Relaxed structures from a DFT study of Sc on Mg's site next to Ti on Mg's site in MgO (Fm-3m)

They can include metastable forms and reference structures, such as a clean host or a free molecule. Learned potentials proposed many of the starting structures, and made any amorphous part.

A periodic cell (Mg78O80ScTi, charge +2, net moment 1 μB), relaxed in HSE06:
160
Lattice="4.2019 8.4039 -8.4039 8.4039 8.4039 4.2019 8.4039 -8.4039 4.2019" pbc="T T T"
Mg 4.198 6.266 -6.262
O 6.296 6.311 -6.305
Mg 8.414 6.299 -6.293
Mg 8.414 10.509 -6.293
Mg 6.339 8.404 -6.247
Sc 12.59 0 -4.188
O 8.403 2.099 -4.203
Mg 10.463 2.139 -4.2
O 2.101 4.192 -4.192
Mg 4.204 4.198 -4.197
O 6.299 4.201 -4.2
Mg 8.397 4.208 -4.202
O 10.508 4.201 -4.205
Mg 12.603 4.227 -4.201
O 4.2 6.303 -4.2
Mg 6.304 6.299 -4.192
O 8.402 6.304 -4.203
Mg 10.505 6.306 -4.206
O 6.299 8.404 -4.198
Mg 8.411 8.404 -4.196
O 10.505 8.404 -4.206
O 8.402 10.505 -4.203
Mg 10.505 10.502 -4.206
O 10.508 12.607 -4.205
Mg 12.603 12.581 -4.202
Mg 6.325 0 -2.101
O 8.407 0 -2.105
Mg 10.466 0 -2.061
O 12.608 0 -2.113
O 2.092 2.006 -2.093
Mg 4.245 2.124 -2.103
O 6.303 2.097 -2.101
Mg 8.4 2.105 -2.098
O 10.512 2.098 -2.107
Mg 12.602 2.139 -2.06
O 14.7 2.094 -2.103
O 4.189 4.191 -2.099
Mg 6.307 4.206 -2.101
O 8.407 4.202 -2.102
Mg 10.501 4.205 -2.105
O 12.604 4.203 -2.104
Mg 14.708 4.213 -2.092
O 6.301 6.301 -2.1
Mg 8.4 6.301 -2.11
O 10.505 6.308 -2.103
Mg 12.609 6.306 -2.108
O 14.703 6.302 -2.101
O 8.407 8.404 -2.102
Mg 10.508 8.404 -2.128
O 12.601 8.404 -2.1
Mg 14.705 8.404 -2.109
O 16.803 8.404 -2.099
Mg 8.4 10.507 -2.11
O 10.505 10.501 -2.103
Mg 12.609 10.503 -2.108
O 14.703 10.506 -2.101
Mg 10.501 12.603 -2.105
O 12.604 12.606 -2.104
Mg 14.708 12.596 -2.092
Mg 6.311 -2.103 0.004
O 8.407 -2.102 -0.001
Mg 10.5 -2.1 0.006
O 2.104 0.001 -0.004
Mg 4.243 0 0.024
O 6.304 0 -0.005
Mg 8.401 0 0.009
O 10.508 0 -0.001
Mg 12.602 0 0.026
O 4.197 2.094 -0.006
Mg 6.311 2.103 0.004
O 8.407 2.102 -0.001
Mg 10.5 2.101 0.006
O 12.604 2.101 0.002
Mg 14.708 2.106 0.01
Mg 2.137 2.152 0.04
Mg 4.209 4.211 0.002
O 6.304 4.203 0
Mg 8.401 4.194 -0.009
O 10.505 4.213 0.01
Mg 12.608 4.206 0.005
O 14.703 4.204 0.002
Mg 16.8 4.196 0
Mg 6.292 6.299 -0.012
O 8.41 6.31 0.003
Mg 10.507 6.281 -0.045
O 12.597 6.309 0.008
Mg 14.709 6.301 -0.004
O 16.807 6.306 -0.001
Mg 18.867 6.266 0.001
Mg 8.38 8.404 -0.042
O 10.504 8.404 0.019
Mg 12.632 8.404 -0.028
O 14.703 8.404 0.003
Mg 16.784 8.404 -0.002
O 18.92 8.404 -0.004
Mg 10.507 10.527 -0.045
O 12.597 10.499 0.008
Mg 14.709 10.507 -0.004
O 4.198 -4.2 2.099
Mg 6.294 -4.191 2.097
O 8.414 -4.211 2.102
Mg 10.506 -4.168 2.099
O 6.304 -2.102 2.098
Mg 8.403 -2.093 2.1
O 10.504 -2.1 2.101
Mg 12.604 -2.098 2.103
O 4.201 0 2.1
Mg 6.311 0 2.107
O 8.404 0 2.099
Mg 10.501 0 2.104
O 12.604 0 2.103
Mg 14.7 0 2.097
O 6.304 2.103 2.098
Mg 8.403 2.094 2.1
O 10.504 2.1 2.101
Mg 12.604 2.099 2.103
O 14.705 2.103 2.102
Mg 6.294 4.192 2.097
O 8.414 4.212 2.102
Mg 10.506 4.169 2.099
O 12.593 4.214 2.103
Mg 14.711 4.199 2.101
O 16.811 4.202 2.1
O 6.304 6.311 2.105
Mg 8.363 6.253 2.063
Mg 12.649 6.281 2.099
O 14.707 6.308 2.101
Mg 16.804 6.299 2.104
O 18.916 6.307 2.095
O 10.497 6.399 2.108
O 8.407 8.404 2.096
Ti 10.523 8.404 2.082
O 12.586 8.404 2.102
O 8.411 -6.317 4.193
O 10.501 -4.211 4.192
O 8.404 -2.101 4.2
Mg 10.504 -2.093 4.201
O 12.604 -2.102 4.202
Mg 8.406 0 4.198
O 10.503 0 4.202
Mg 12.593 0 4.192
O 14.706 0 4.202
O 8.404 2.102 4.2
Mg 10.504 2.094 4.201
O 12.604 2.103 4.202
Mg 14.696 2.106 4.19
O 16.814 2.095 4.205
O 10.501 4.212 4.192
Mg 12.613 4.194 4.204
O 14.708 4.201 4.202
Mg 16.805 4.211 4.192
O 8.411 6.318 4.193
Mg 10.541 6.253 4.242
O 12.601 6.31 4.196
O 12.602 -4.203 6.301
Mg 12.594 -2.104 6.298
Mg 14.65 0 6.264
Mg 12.594 2.105 6.298
O 14.708 2.094 6.306
Mg 16.767 2.152 6.265

A periodic cell (Mg78O80ScTi, charge +1, net moment 2 μB), relaxed in HSE06:
160
Lattice="4.2019 8.4039 -8.4039 8.4039 8.4039 4.2019 8.4039 -8.4039 4.2019" pbc="T T T"
O 8.402 4.202 -6.302
Mg 4.202 6.276 -6.272
O 6.299 6.3 -6.3
Mg 8.412 6.3 -6.294
Mg 6.337 8.404 -6.255
O 8.414 8.404 -6.292
Mg 8.412 10.509 -6.294
O 8.403 2.098 -4.203
Mg 10.473 2.128 -4.204
Mg 4.201 4.198 -4.197
O 6.3 4.199 -4.201
Mg 8.399 4.205 -4.202
O 10.508 4.2 -4.204
O 4.201 6.305 -4.203
Mg 6.305 6.297 -4.195
O 8.403 6.302 -4.202
Mg 10.505 6.305 -4.202
O 6.3 8.404 -4.2
Mg 8.412 8.404 -4.195
O 10.507 8.404 -4.201
O 8.403 10.507 -4.202
Mg 10.505 10.503 -4.202
O 10.508 12.608 -4.204
Mg 6.312 0 -2.099
O 8.407 0 -2.105
Mg 10.483 0 -2.081
O 12.608 0 -2.112
O 2.091 2.125 -2.093
Mg 4.218 2.111 -2.104
O 6.305 2.102 -2.1
Mg 8.4 2.103 -2.101
O 10.512 2.098 -2.109
Mg 12.606 2.128 -2.07
O 14.703 2.105 -2.098
O 4.201 4.203 -2.1
Mg 6.304 4.202 -2.102
O 8.405 4.2 -2.104
Mg 10.503 4.205 -2.102
O 12.605 4.202 -2.104
Mg 14.708 4.213 -2.093
O 16.806 4.202 -2.101
O 6.302 6.302 -2.103
Mg 8.403 6.3 -2.107
O 10.504 6.301 -2.104
Mg 12.606 6.308 -2.101
O 14.704 6.305 -2.099
O 8.399 8.404 -2.108
Mg 10.506 8.404 -2.112
O 12.605 8.404 -2.1
Mg 14.702 8.404 -2.101
O 16.803 8.404 -2.101
Mg 8.403 10.509 -2.107
O 10.504 10.508 -2.104
Mg 12.606 10.5 -2.101
O 14.704 10.504 -2.099
Mg 10.503 12.604 -2.102
O 12.605 12.606 -2.104
Mg 14.708 12.595 -2.093
O 10.504 -4.199 -0.002
Mg 6.308 -2.102 0.001
O 8.406 -2.099 -0.003
Mg 10.502 -2.1 0.002
Mg 4.239 0 0.019
O 6.31 0 0.004
Mg 8.402 0 0.004
O 10.507 0 -0.004
Mg 12.603 0 0.015
O 4.203 2.103 0.001
Mg 6.308 2.103 0.001
O 8.406 2.1 -0.003
Mg 10.502 2.101 0.002
O 12.605 2.1 -0.001
Mg 14.708 2.107 0.007
Mg 2.139 2.154 0.022
Mg 4.209 4.212 0
O 6.304 4.202 -0.001
Mg 8.403 4.192 -0.01
O 10.504 4.2 -0.002
Mg 12.605 4.206 0.005
O 14.704 4.205 0.001
Mg 16.803 4.2 0
Mg 6.295 6.3 -0.011
O 8.403 6.301 -0.003
Mg 10.508 6.294 -0.018
O 12.6 6.307 0.005
Mg 14.705 6.306 0.001
O 16.807 6.306 -0.001
Mg 18.877 6.277 -0.002
Mg 8.386 8.404 -0.038
O 10.489 8.404 -0.028
Mg 12.605 8.404 0
O 14.704 8.404 0.001
Mg 16.79 8.404 -0.001
O 18.919 8.404 -0.004
Mg 10.508 10.515 -0.018
O 12.6 10.502 0.005
Mg 14.705 10.503 0
O 2.141 0 0.077
Mg 6.296 -4.192 2.097
O 8.402 -4.195 2.1
Mg 10.507 -4.183 2.098
O 6.304 -2.101 2.101
Mg 8.403 -2.094 2.1
O 10.504 -2.099 2.1
Mg 12.604 -2.1 2.101
Mg 6.31 0 2.108
O 8.405 0 2.101
Mg 10.502 0 2.101
O 12.602 0 2.098
Mg 14.701 0 2.095
O 6.304 2.101 2.101
Mg 8.403 2.095 2.1
O 10.504 2.099 2.1
Mg 12.604 2.101 2.101
O 14.705 2.103 2.099
Mg 6.296 4.193 2.097
O 8.402 4.196 2.1
Mg 10.507 4.184 2.098
O 12.604 4.202 2.102
Mg 14.708 4.203 2.1
O 16.809 4.205 2.098
O 6.3 6.301 2.102
Mg 8.381 6.25 2.061
O 10.495 6.28 2.109
Mg 12.622 6.294 2.098
O 14.709 6.303 2.102
Mg 16.804 6.302 2.101
O 18.915 6.307 2.092
O 8.328 8.404 2.059
Ti 10.478 8.404 2.127
O 12.632 8.404 2.116
O 8.413 -6.308 4.192
Mg 8.403 -4.177 4.202
O 10.503 -4.195 4.205
O 8.404 -2.098 4.202
Mg 10.504 -2.094 4.203
O 12.604 -2.1 4.202
Mg 8.405 0 4.202
O 10.504 0 4.202
Mg 12.595 0 4.192
O 14.695 0 4.189
O 8.404 2.099 4.202
Mg 10.504 2.095 4.203
O 12.604 2.101 4.202
Mg 14.699 2.105 4.191
O 16.807 2.104 4.199
Mg 8.403 4.178 4.202
O 10.503 4.196 4.205
Mg 12.613 4.193 4.202
O 14.708 4.202 4.201
Mg 16.807 4.213 4.192
O 8.413 6.308 4.192
Mg 10.543 6.25 4.224
O 12.607 6.301 4.203
Sc 8.445 8.404 4.16
Mg 12.597 -2.104 6.299
Mg 14.659 0 6.266
Mg 12.597 2.105 6.299
O 14.704 2.104 6.304
Mg 16.785 2.155 6.263

A periodic cell (Mg78O80ScTi, net moment 3 μB), relaxed in HSE06:
160
Lattice="4.2019 8.4039 -8.4039 8.4039 8.4039 4.2019 8.4039 -8.4039 4.2019" pbc="T T T"
Mg 4.239 6.302 -6.268
O 6.313 6.3 -6.292
Mg 8.406 6.304 -6.298
Mg 6.295 8.404 -6.303
O 8.406 8.404 -6.297
Mg 8.4 10.502 -6.304
O 8.375 2.128 -4.202
Mg 10.489 2.133 -4.202
O 12.596 2.14 -4.201
Mg 4.2 4.199 -4.194
O 6.297 4.207 -4.198
Mg 8.396 4.208 -4.201
O 10.498 4.211 -4.201
Mg 12.605 4.206 -4.201
O 4.202 6.295 -4.186
Mg 6.307 6.305 -4.193
O 8.405 6.304 -4.198
Mg 10.504 6.303 -4.201
O 6.31 8.405 -4.191
Mg 8.402 8.404 -4.202
O 10.505 8.403 -4.202
O 8.405 10.508 -4.203
Mg 10.504 10.496 -4.203
O 10.514 12.59 -4.203
Mg 6.294 0.004 -2.095
O 8.39 0.003 -2.089
Mg 10.502 0.04 -2.066
O 2.097 2.099 -2.099
Mg 4.196 2.099 -2.096
O 6.296 2.103 -2.098
Mg 8.396 2.107 -2.1
O 10.5 2.113 -2.091
Mg 12.604 2.095 -2.102
O 14.705 2.101 -2.1
O 4.198 4.199 -2.096
Mg 6.3 4.201 -2.099
O 8.401 4.203 -2.1
Mg 10.506 4.205 -2.098
O 12.606 4.206 -2.098
Mg 14.703 4.2 -2.103
O 6.303 6.302 -2.1
Mg 8.407 6.301 -2.104
O 10.507 6.303 -2.103
Mg 12.605 6.303 -2.103
O 14.704 6.304 -2.104
Mg 6.304 8.407 -2.103
O 8.406 8.405 -2.105
Mg 10.508 8.403 -2.103
O 12.606 8.403 -2.104
Mg 14.7 8.406 -2.108
Mg 8.404 10.508 -2.105
O 10.506 10.504 -2.103
Mg 12.606 10.5 -2.095
O 14.703 10.503 -2.101
Mg 16.803 10.511 -2.102
Mg 10.509 12.588 -2.088
O 12.606 12.596 -2.088
Mg 14.711 12.602 -2.099
O 12.605 0.001 -2.002
O 10.504 -4.202 0.002
Mg 6.3 -2.101 0.003
O 8.402 -2.1 0.001
Mg 10.505 -2.099 0.017
O 2.138 -0.009 0.002
Mg 4.203 0 0.003
O 6.298 0 0.004
Mg 8.396 0.002 0.005
O 10.493 0.004 0.015
Mg 12.607 0.004 0.024
Mg 2.088 2.09 0.002
O 4.201 2.103 0.003
Mg 6.299 2.1 -0.001
O 8.4 2.101 0
Mg 10.506 2.108 0.007
O 12.606 2.11 0.01
Mg 14.705 2.101 -0.001
Mg 4.198 4.199 0
O 6.301 4.202 0
Mg 8.406 4.198 -0.006
O 10.507 4.204 0.001
Mg 12.607 4.201 -0.001
O 14.71 4.205 -0.002
Mg 16.807 4.203 -0.002
Mg 6.305 6.304 -0.016
O 8.408 6.294 -0.014
Mg 10.512 6.304 -0.008
O 12.608 6.303 -0.003
Mg 14.697 6.304 -0.002
O 16.79 6.315 -0.002
Sc 19.004 6.4 -0.001
Ti 20.917 8.313 0
Mg 8.408 8.407 -0.024
O 10.513 8.403 -0.011
Mg 12.602 8.405 0.001
O 14.695 8.409 -0.001
Mg 16.756 8.437 -0.001
O 18.76 8.507 0
Mg 10.501 10.501 0.003
O 12.602 10.505 0.004
Mg 14.695 10.516 0.002
O 8.404 8.405 2.003
O 4.203 -4.2 2.101
Mg 6.303 -4.198 2.098
O 8.403 -4.198 2.098
Mg 10.501 -4.206 2.105
O 6.302 -2.1 2.102
Mg 8.401 -2.102 2.102
O 10.502 -2.101 2.104
Mg 12.604 -2.104 2.105
Mg 6.3 -0.001 2.103
O 8.399 -0.001 2.103
Mg 10.501 0.001 2.103
O 12.603 0 2.103
O 6.302 2.098 2.101
Mg 8.405 2.095 2.095
O 10.505 2.099 2.101
Mg 12.608 2.105 2.101
O 14.709 2.106 2.098
O 4.206 4.207 2.103
Mg 6.307 4.183 2.087
O 8.405 4.192 2.089
Mg 10.512 4.198 2.1
O 12.61 4.204 2.099
Mg 14.707 4.204 2.097
O 16.813 4.211 2.095
O 6.307 6.308 2.075
Mg 8.443 6.302 2.066
O 10.516 6.3 2.092
Mg 12.608 6.304 2.099
O 14.704 6.305 2.1
Mg 16.788 6.309 2.113
O 18.912 6.308 2.126
Mg 10.497 8.403 2.104
O 12.607 8.404 2.1
O 10.505 -4.2 4.204
O 8.403 -2.1 4.201
Mg 10.501 -2.102 4.199
O 12.605 -2.102 4.2
Mg 8.403 -0.003 4.2
O 10.503 -0.002 4.198
Mg 12.603 0.002 4.195
O 14.7 0.003 4.186
O 8.407 2.091 4.201
Mg 10.515 2.093 4.201
O 12.611 2.098 4.199
Mg 14.71 2.108 4.192
O 16.808 2.111 4.189
Mg 8.435 4.152 4.202
O 10.531 4.176 4.202
Mg 12.613 4.196 4.201
O 14.709 4.205 4.197
Mg 16.808 4.202 4.203
O 8.506 6.156 4.202
Mg 10.536 6.289 4.203
O 12.614 6.297 4.203
Mg 12.586 -2.096 6.288
O 12.594 0.002 6.289
Mg 14.705 0.04 6.268
O 14.703 2.113 6.293
Mg 16.806 2.095 6.305

A periodic cell (Mg78O80ScTi, charge +2, net moment 1 μB), relaxed in DD-r2SCAN (33.3% exact exchange):
160
Lattice="4.1658 8.3316 -8.3316 8.3316 8.3316 4.1658 8.3316 -8.3316 4.1658" pbc="T T T"
Mg 4.162 6.21 -6.205
Mg 8.342 6.245 -6.238
O 6.242 6.256 -6.25
Mg 6.285 8.332 -6.192
Mg 8.342 10.419 -6.238
O 8.33 2.081 -4.166
Mg 10.371 2.122 -4.163
O 2.083 4.157 -4.156
Mg 4.168 4.162 -4.16
O 6.245 4.165 -4.163
Mg 8.324 4.172 -4.165
O 10.417 4.166 -4.168
Mg 12.495 4.191 -4.164
O 4.164 6.248 -4.162
Mg 6.25 6.245 -4.155
O 8.33 6.25 -4.166
Mg 10.415 6.252 -4.169
O 6.245 8.332 -4.161
Mg 8.339 8.332 -4.158
O 10.415 8.332 -4.168
O 8.33 10.414 -4.166
Mg 10.415 10.411 -4.169
O 10.417 12.498 -4.168
Mg 12.495 12.472 -4.164
Sc 12.477 0 -4.146
Mg 6.271 0 -2.081
O 8.334 0 -2.085
O 12.499 0 -2.088
O 2.076 1.998 -2.075
Mg 4.211 2.107 -2.084
O 6.25 2.079 -2.082
Mg 8.328 2.087 -2.079
O 10.421 2.079 -2.088
O 14.574 2.075 -2.084
O 4.155 4.156 -2.08
Mg 6.254 4.17 -2.082
O 8.335 4.166 -2.083
Mg 10.411 4.169 -2.086
O 12.496 4.167 -2.084
Mg 14.582 4.177 -2.073
O 6.247 6.247 -2.081
Mg 8.328 6.246 -2.091
O 14.577 6.248 -2.082
Mg 16.652 6.245 -2.087
O 10.415 6.252 -2.084
Mg 12.501 6.251 -2.089
O 8.334 8.332 -2.083
Mg 10.418 8.332 -2.108
O 12.494 8.332 -2.082
Mg 14.58 8.332 -2.09
O 16.658 8.332 -2.081
Mg 8.328 10.417 -2.091
O 10.415 10.411 -2.085
Mg 12.501 10.412 -2.089
O 14.577 10.415 -2.082
Mg 16.652 10.418 -2.087
Mg 10.411 12.494 -2.086
O 12.496 12.496 -2.084
Mg 14.582 12.486 -2.073
Mg 10.373 0 -2.04
Mg 12.493 2.122 -2.039
Mg 6.258 -2.085 0.005
O 8.335 -2.084 0
Mg 10.41 -2.083 0.008
O 2.087 0 -0.002
Mg 4.209 0 0.027
O 6.25 0 -0.003
Mg 8.328 0 0.01
O 10.417 0 0.001
Mg 12.494 0 0.028
Mg 2.119 2.135 0.041
O 4.162 2.076 -0.005
Mg 6.258 2.085 0.005
O 8.335 2.084 0
Mg 10.41 2.083 0.008
O 12.495 2.083 0.003
Mg 14.582 2.087 0.011
Mg 4.173 4.175 0.003
O 6.25 4.167 0.001
Mg 8.329 4.157 -0.009
O 10.415 4.175 0.01
Mg 12.5 4.17 0.006
O 14.576 4.167 0.003
Mg 16.656 4.159 0.001
Mg 6.238 6.244 -0.011
Mg 10.417 6.225 -0.045
Mg 14.583 6.247 -0.003
Mg 18.703 6.21 0.003
O 8.338 6.255 0.004
O 12.489 6.255 0.009
O 16.661 6.251 0
Mg 8.307 8.332 -0.043
O 10.414 8.332 0.013
Mg 12.526 8.332 -0.029
O 14.577 8.332 0.004
Mg 16.64 8.332 -0.001
O 18.751 8.332 -0.002
Mg 10.417 10.439 -0.045
O 12.489 10.408 0.009
Mg 14.583 10.417 -0.003
Mg 8.291 6.197 2.046
O 4.163 -4.164 2.082
Mg 6.24 -4.155 2.08
O 8.341 -4.173 2.084
Mg 10.416 -4.135 2.082
O 6.25 -2.084 2.081
Mg 8.331 -2.076 2.083
O 10.414 -2.082 2.084
Mg 12.496 -2.081 2.086
O 4.165 0 2.083
Mg 6.257 0 2.09
O 8.332 0 2.082
Mg 10.411 0 2.087
O 12.496 0 2.086
Mg 14.574 0 2.08
O 6.25 2.084 2.081
Mg 8.331 2.076 2.083
O 10.414 2.082 2.084
Mg 12.496 2.081 2.086
O 14.579 2.084 2.085
Mg 10.416 4.135 2.082
Mg 6.24 4.155 2.08
O 8.341 4.174 2.084
O 12.487 4.176 2.086
Mg 14.585 4.162 2.084
O 16.666 4.166 2.083
Mg 12.542 6.224 2.082
Mg 16.659 6.245 2.087
O 6.25 6.256 2.088
O 10.407 6.334 2.091
O 14.582 6.252 2.084
O 18.753 6.253 2.078
O 8.334 8.332 2.078
Ti 10.437 8.332 2.061
O 12.485 8.332 2.084
O 8.338 -6.258 4.159
O 10.412 -4.173 4.158
O 8.332 -2.083 4.165
Mg 10.414 -2.076 4.166
O 12.496 -2.084 4.167
Mg 8.334 0 4.162
O 10.413 0 4.167
Mg 12.485 0 4.157
O 14.58 0 4.166
O 8.332 2.083 4.165
Mg 10.414 2.076 4.166
O 12.496 2.084 4.167
Mg 14.57 2.087 4.155
O 16.669 2.076 4.17
O 10.412 4.174 4.158
Mg 12.505 4.157 4.169
O 14.582 4.165 4.167
Mg 16.661 4.175 4.157
Mg 10.451 6.197 4.207
O 8.338 6.258 4.159
O 12.493 6.255 4.161
O 12.494 -4.167 6.248
Mg 14.524 0 6.21
Mg 16.623 2.135 6.212
O 14.582 2.075 6.254

A periodic cell (Mg78O80ScTi, charge +1, net moment 2 μB), relaxed in DD-r2SCAN (33.3% exact exchange):
160
Lattice="4.1658 8.3316 -8.3316 8.3316 8.3316 4.1658 8.3316 -8.3316 4.1658" pbc="T T T"
O 8.33 4.166 -6.248
Mg 4.165 6.217 -6.214
O 6.244 6.246 -6.245
Mg 8.339 6.246 -6.24
Mg 6.284 8.332 -6.2
O 8.34 8.332 -6.239
Mg 8.339 10.417 -6.24
O 8.331 2.081 -4.166
Mg 10.379 2.114 -4.167
Mg 4.166 4.162 -4.16
O 6.246 4.164 -4.164
Mg 8.326 4.17 -4.165
O 10.417 4.165 -4.167
Mg 6.251 6.243 -4.157
O 8.33 6.248 -4.166
O 4.165 6.25 -4.165
Mg 10.415 6.251 -4.166
O 6.245 8.332 -4.164
Mg 8.339 8.332 -4.158
O 10.416 8.332 -4.165
O 8.33 10.416 -4.166
Mg 10.415 10.412 -4.166
O 10.417 12.498 -4.167
Mg 6.26 0 -2.081
O 8.334 0 -2.085
Mg 10.386 0 -2.056
O 12.495 0 -2.089
O 2.075 2.119 -2.075
Mg 4.185 2.094 -2.086
O 6.254 2.086 -2.082
Mg 8.327 2.086 -2.081
O 10.421 2.079 -2.09
O 14.576 2.086 -2.079
O 4.167 4.168 -2.081
Mg 6.251 4.167 -2.083
O 8.333 4.165 -2.085
Mg 10.412 4.17 -2.084
O 12.497 4.167 -2.084
Mg 14.582 4.177 -2.074
O 16.661 4.165 -2.082
O 6.248 6.248 -2.084
Mg 8.331 6.247 -2.088
O 10.414 6.245 -2.088
O 14.579 6.25 -2.08
Mg 16.654 6.245 -2.086
Mg 12.498 6.254 -2.083
O 8.326 8.332 -2.091
Mg 10.417 8.332 -2.096
O 12.499 8.332 -2.084
Mg 14.576 8.332 -2.084
O 16.659 8.332 -2.082
Mg 8.331 10.417 -2.088
O 10.414 10.418 -2.088
Mg 12.498 10.409 -2.083
O 14.579 10.413 -2.08
Mg 16.654 10.418 -2.086
Mg 10.412 12.494 -2.084
O 12.497 12.497 -2.084
Mg 14.582 12.486 -2.074
Mg 12.497 2.114 -2.048
O 10.414 -4.162 -0.003
Mg 6.254 -2.084 0.002
O 8.334 -2.081 -0.002
Mg 10.411 -2.083 0.004
Mg 4.201 0 0.017
O 6.257 0 0.006
Mg 8.329 0 0.007
O 10.416 0 -0.001
Mg 12.494 0 0.019
Mg 2.12 2.136 0.021
O 4.167 2.084 0.001
Mg 6.254 2.084 0.002
O 8.334 2.081 -0.002
Mg 10.411 2.083 0.004
O 12.496 2.081 0.001
Mg 14.582 2.089 0.008
Mg 4.173 4.175 0.001
O 6.25 4.166 0
Mg 8.331 4.156 -0.009
O 10.414 4.163 -0.003
Mg 12.497 4.17 0.006
O 14.578 4.168 0.001
Mg 16.657 4.162 0.001
Mg 6.242 6.246 -0.009
O 8.332 6.248 -0.001
Mg 10.419 6.238 -0.019
Mg 18.711 6.218 -0.001
O 12.493 6.251 0.004
Mg 14.579 6.25 0.001
O 16.662 6.251 0
Mg 8.317 8.332 -0.036
O 10.403 8.332 -0.047
Mg 12.5 8.332 -0.003
O 14.581 8.332 0
Mg 16.644 8.332 -0.001
O 18.751 8.332 0.001
Mg 10.419 10.425 -0.019
O 12.493 10.412 0.005
Mg 14.579 10.413 0.001
O 2.108 0 0.08
Mg 8.311 6.196 2.045
Mg 6.242 -4.156 2.08
O 8.328 -4.158 2.083
Mg 10.417 -4.147 2.081
O 6.249 -2.082 2.083
Mg 8.331 -2.077 2.083
O 10.414 -2.081 2.083
Mg 12.497 -2.082 2.085
Mg 6.255 0 2.09
O 8.333 0 2.084
Mg 10.412 0 2.085
O 12.495 0 2.081
Mg 14.575 0 2.079
O 6.249 2.083 2.083
Mg 8.331 2.077 2.083
O 10.414 2.081 2.083
Mg 12.497 2.082 2.085
O 14.58 2.084 2.082
Mg 10.417 4.147 2.081
Mg 6.242 4.156 2.08
O 8.328 4.158 2.083
O 12.498 4.164 2.085
Mg 14.582 4.165 2.083
O 16.665 4.167 2.081
O 6.245 6.246 2.086
O 10.406 6.213 2.091
Mg 12.516 6.238 2.08
O 14.585 6.246 2.084
Mg 16.659 6.246 2.085
O 18.752 6.253 2.076
O 8.252 8.332 2.057
Ti 10.405 8.332 2.093
O 12.544 8.332 2.095
Sc 8.355 8.332 4.141
O 8.338 -6.251 4.159
O 10.413 -4.158 4.17
Mg 8.331 -4.14 4.166
O 8.332 -2.08 4.166
Mg 10.414 -2.077 4.167
O 12.496 -2.082 4.166
Mg 8.333 0 4.166
O 10.415 0 4.166
Mg 12.488 0 4.157
O 14.571 0 4.155
O 8.332 2.08 4.166
Mg 10.414 2.077 4.167
O 12.496 2.082 4.166
Mg 14.573 2.086 4.157
O 16.663 2.084 4.164
Mg 8.331 4.14 4.166
O 10.413 4.158 4.17
Mg 12.504 4.157 4.166
O 14.582 4.165 4.166
Mg 16.663 4.176 4.157
Mg 10.452 6.196 4.187
O 12.498 6.248 4.167
O 8.338 6.251 4.159
Mg 14.531 0 6.211
Mg 16.643 2.136 6.211
O 14.577 2.085 6.251
